Q: What does r2SCAN+SOC give for NbTiHf₅N₇ (space group #160)?
A: The D(E) averaged from about 0.4 eV below to about 0.4 eV above E_F is 0.336 states/eV per atom.

Task: estimate the MACE-MPA-0 (machine-learned potential) result for Ni5Co3Cu3 (space group Cm).
Answer: speed of sound (shear waves, polycrystal) 3.143 km/s and Debye temperature from elastic constants 466.4 K

Task: estimate the DFT (PBEsol) result for a neutral B vacancy (site 2 of 2) in Ga2BP3 (space group P3m1) (48-atom cell) (remark: doubtful: the moment doesn't fit the electron count, so bands are partly filled on this k-mesh).
Answer: total magnetization of the cell 0.556 Bohr magnetons and maximum local spin moment 0.060 Bohr magnetons

Task: estimate the r2SCAN+rVV10 result for substitutional cobalt on the iron site (Co_Fe) in Fe₂RuBa₃O₉ (space group #164) (1 in every 4 substituted).
Answer: substitution energy 1.49 eV

Q: What does DFT (PBEsol) give for substitutional tungsten on the magnesium site (W_Mg) in chalcopyrite magnesium germanium phosphide (12.5% W doping)?
A: The theoretical largest E_g near the Fermi energy is 0.407 eV and the theoretical occupied-unoccupied gap is 0.105 eV.
Measurements on undoped MgGeP2 (sphalerite, F-43m) find a band gap of 2.0 eV.

Q: What does HISS give for Sn₃AuCa₃Ge₂ (space group #189)?
A: The D(E) averaged from about 0.2 eV below to about 0.2 eV above E_F is 0.311 states/eV per atom.

Q: What does DFT (LDA) give for the (10-10) surface of NiCuSn6 (space group R-3) (8.9 Å film) (remark: doubtful: it includes the strain energy of another functional's geometry)?
A: The γ_surf is 0.67 J m-2.

Task: estimate the DFT (PBEsol) result for Mn₂NbZr (space group #123).
Answer: net magnetization 0.10 μB/atom

Q: What does DFT (PBEsol) give for Ag₂CsBr₂Cl (space group #40)?
A: The atomic volume is 31.8 Å³ per atom.

Q: What does DFT (r2SCAN) give for a neutral mercury-on-selenium antisite (Hg_Se) in ordered Cd₀.₂₅Hg₀.₇₅Se₀.₂₅Te₀.₇₅ (space group #38) (32-atom simulation cell)?
A: The mean outward relaxation of the nearest neighbours around the defect is 0.148 Å and the greatest distance moved by any host atom is 1.823 Å.

Q: What does r2SCAN+rVV10 give for AuCaSrP (space group #8)?
A: The excess enthalpy over a mechanical mixture of R3m Sr₂AuP and R3m Ca₂AuP is 12.98 meV/atom.

Q: What does DFT (r2SCAN) give for a (110) film of Sc3BC3 (about 12 Å thick (on the ordered crystal's own axes), with Mg for the outermost Sc)?
A: The D(E) averaged from about 0.2 eV below to about 0.2 eV above E_F is 0.366 states/eV per atom.

Q: What does SevenNet-0 (machine-learned potential) give for a (1 0 0)-oriented surface of VTi₄Ge₃ (space group #140) (film 9.9 angstroms in thickness)?
A: The γ_surf is 1.86 J m-2.

Q: What does DFT (r2SCAN) give for a neutral silver vacancy (V_Ag) in Ag₂CaBa₂S₄ (space group #12) (36-atom cell, μ_i = μ_i(pure element)) (remark: doubtful: it includes the strain energy of another functional's geometry)?
A: The E_form is 0.93 eV.

Task: estimate the DFT (PBEsol) result for a (1 1 0)-oriented surface of SnLi₂K₂Te₄ (space group #42) (film 8.6 angstroms in thickness).
Answer: nearest-neighbor distance averaged over all atoms 2.899 Å, film thickness t from the outermost nuclear positions 7.778 Å and smallest interatomic separation 2.704 Å

Q: What does DFT (r2SCAN) give for a neutral copper-on-platinum antisite (Cu_Pt) (next to 3 Au, 6 Cu and 3 Pt) in Cu₄Au₂Pt₃ (space group #12) (36-atom simulation cell)?
A: The mean outward relaxation of the nearest neighbours around the defect is -0.032 Å and the greatest distance moved by any host atom is 0.105 Å.

Task: estimate the hybrid DFT (HSE06) result for a neutral Pd-on-Zn antisite in PdCuZn2 (space group Fm-3m) (32-atom cell).
Answer: D(E) averaged from about 0.4 eV below to about 0.4 eV above E_F 0.275 states/eV per atom

Task: estimate the optB88-vdW result for a neutral carbon interstitial (Cᵢ) in Al₃Ni₃PtCo (space group #6) (24-atom cell, μ_i = μ_i(pure element)) (remark: doubtful: it includes the strain energy of another functional's geometry).
Answer: E_form 1.96 eV

Task: estimate the DFT (PBEsol) result for a neutral cobalt vacancy (V_Co) (12-fold site) in Co₇P₄ (space group #187) (33-atom simulation cell).
Answer: D(E) averaged from about 0.4 eV below to about 0.4 eV above E_F 0.841 states/eV per atom, total magnetization of the cell 0.000 Bohr magnetons and maximum local spin moment 0.000 Bohr magnetons

Task: estimate the DFT (r2SCAN) result for the (100) surface of WRhPt (space group I4mm) (11.0 Å film).
Answer: D(E) averaged from about 0.2 eV below to about 0.2 eV above E_F 0.824 states/eV per atom

Q: What does r2SCAN+rVV10 give for a (11-20)-oriented surface of YLi₂RbCl₆ (space group #148) (film 6.5 angstroms in thickness)?
A: The γ_surf is 0.29 J m-2.

Task: estimate the WC result for a neutral oxygen vacancy (V_O) (site 5 of 5) in OsBa₂HO₆ (space group #8) (30-atom cell, μ_i = μ_i(pure element)) (remark: not the ground state; doubtful: it includes the strain energy of another functional's geometry).
Answer: E_form 2.44 eV

Q: What does DFT (r2SCAN) give for a neutral S vacancy (site 4 of 4) in BeHg3S4 (space group Cm) (32-atom cell)?
A: The greatest distance moved by any host atom is 0.689 Å.

Task: estimate the DFT (r2SCAN) result for a (0 0 1)-oriented surface of BiIrO₄ (space group #14) (film 11.0 angstroms in thickness).
Answer: D(E) averaged from about 0.2 eV below to about 0.2 eV above E_F 0.555 states/eV per atom

Q: What does DFT (r2SCAN) give for a neutral copper interstitial (Cuᵢ) in ordered PtS₀.₂Se₀.₈Te (space group #156) (45-atom cell, μ_i = μ_i(pure element)) (remark: doubtful: it includes the strain energy of another functional's geometry)?
A: The E_form is 1.03 eV.

Task: estimate the DFT (PBEsol) result for Zn₂CuTa (space group #123) (remark: without LO-TO splitting).
Answer: top zone-centre optical mode 227 cm-1

Task: estimate the DFT (LDA) result for PbZnF₆ (space group #148) (remark: doubtful: it includes the strain energy of another functional's geometry).
Answer: formation energy per atom -2.20 eV per atom

Task: estimate the DFT (PBEsol) result for substitutional gallium on the aluminum site (Ga_Al) in AlMnSi (space group #129) (1 in every 8 substituted).
Answer: substitution energy 0.26 eV

Task: estimate the DFT (r2SCAN) result for a neutral Br vacancy in K4H2ClBr (space group P2/m) (32-atom cell).
Answer: theoretical largest E_g near the Fermi energy 2.603 eV and theoretical occupied-unoccupied gap 0.698 eV

Q: What does rVV10 give for As₂PTe₃ (space group #8)?
A: The atomic volume is 27.9 Å³ per atom.

Q: What does DFT (LDA) give for substitutional tellurium on the sulfur site (Te_S) (site 2 of 4) in a sheet of Mo₃TaS₄Se₄ (1 in every 12 substituted)?
A: The D(E) averaged from about 0.4 eV below to about 0.4 eV above E_F is 0.377 states/eV per atom.

Task: estimate the MACE-MPA-0 (machine-learned potential) result for AlAg₂ (space group #69).
Answer: atomic volume 16.8 Å³ per atom